DFT results

compound & space group & case & method & result & experimental value \\
\hline
CuRbS & Cmcm & - & DFT-PBE & net spin moment 0.00 Bohr magnetons per atom & - \\
GeMoZr & P-62m & - & DFT-r2SCAN & exothermicity of the F$_{2}$ uptake reaction 9.29 eV per molecule; relative mass taken up as F$_{2}$ in the first step 29.3 % & - \\
rhombohedral GaLaO$_{3}$ & R-3c & gap: HSE06, wavelength: 589, thickness: 500 & DFT-r2SCAN & computed Kane energy at the minimum direct band gap 2.38 eV & - \\
wurtzite AlAs & - & - & DFT-r2SCAN & computed band gap 2.13 eV & AlAs (zincblende, F-43m): band gap = 2.15 eV (300 K, indirect, excitonic gap, photoluminescence) \\
OSr$_{2}$Te & I-42d & - & DFT-HSE06 & cell volume per atom 28.8 Å^3/atom & - \\
CsAgBr2 & P4/nmm & - & HSE06 under pressure (with r2SCAN+rVV10's cells and pressures) & HSE06 minimum direct gap deformation potential dE_g^dir/d ln V -1.90 eV & - \\
Nb3S5 & P1 & - & DFT-PBE & formation enthalpy -1.16 eV atom⁻¹ & - \\
BrClPt & Pmn2$_{1}$ & - & DFT-HSE06 & computed band gap 2.21 eV & - \\